First-principles data

Task: estimate the r2SCAN+SOC result for the (101) surface of Sc5ZrIn4 [P4/mmm] (9.7 Å film) (remark: doubtful: it includes the strain energy of another functional's geometry).
Answer: γ_surf 1.40 J m⁻²

Q: What does AM05 give for the (0001) rhombohedral Mn3N2 surface [R-3c] (9.1 Å film) (remark: doubtful: it includes the strain energy of another functional's geometry)?
A: The γ_surf is 1.20 J m⁻².

Q: What does SevenNet-l3i5 (machine-learned potential) give for the (1 1 0) tetragonal VZr4CN4 surface [I4mm] (4.5 Å film)?
A: The γ_surf is 1.24 J m⁻².

Task: estimate the LDA result for the (100) surface of LiBaGaP2 [C2/m] (5.4 Å film) (remark: doubtful: it includes the strain energy of another functional's geometry).
Answer: γ_surf 0.98 J m⁻²

Task: estimate the r2SCAN result for the (1 1 0) cubic AlAuTi surface [F-43m] (8.5 Å film).
Answer: γ_surf 1.95 J m⁻²

Q: What does HSE06 give for the (11-20) rhombohedral GaLa2Te surface [R-3m] (8.6 Å film) (remark: doubtful: it includes the strain energy of another functional's geometry)?
A: The γ_surf is 0.89 J m⁻².

Q: What does r2SCAN give for the (100) surface of LaAuO3 [P21/m] (7.6 Å film)?
A: The γ_surf is 0.67 J m⁻².

Task: estimate the PBEsol result for the (010) surface of Ti4TaMn [C2/m] (8.9 Å film).
Answer: γ_surf 2.18 J m⁻²

Task: estimate the LDA result for the (010) surface of Mg2NiGa3 [Cmcm] (12.7 Å film) (remark: doubtful: it includes the strain energy of another functional's geometry).
Answer: γ_surf 1.21 J m⁻²

Task: estimate the r2SCAN result for the (010) surface of W6Mo [Fmmm] (8.9 Å film).
Answer: γ_surf 3.46 J m⁻²

Task: estimate the r2SCAN result for the (0 1 0) orthorhombic Ti2N2S surface [Cmc21] (5.9 Å film).
Answer: γ_surf 1.27 J m⁻²

Task: estimate the PET-OMat-S (machine-learned potential) result for the (1 0 1) tetragonal Ni5FeMn4 surface [P4/mmm] (10.7 Å film).
Answer: γ_surf 2.21 J m⁻²

Task: estimate the HSE06 result for the (0 0 1) tetragonal Y2SiS surface [I41/amd] (11.3 Å film) (remark: doubtful: it includes the strain energy of another functional's geometry).
Answer: γ_surf 0.75 J m⁻²

Task: estimate the HSE06 result for the (0 0 1) cubic Ga12Mg surface [Im-3] (7.7 Å film) (remark: doubtful: it includes the strain energy of another functional's geometry).
Answer: γ_surf 0.51 J m⁻²

Q: What does r2SCAN give for the (1 1 0) orthorhombic Ba4P2O surface [Cmce] (9.7 Å film)?
A: The γ_surf is 0.60 J m⁻².

Task: estimate the SCAN result for the (1 1 1) cubic RuMg2H6 surface [Fm-3m] (3.8 Å film) (remark: doubtful: it includes the strain energy of another functional's geometry).
Answer: γ_surf 0.52 J m⁻²